With SevenNet-l3i5 (machine-learned potential), we obtain for matlockite-type BaFCl(100) surface [#129] (8.7 Å thick film) an E_surf of 0.3 J m⁻².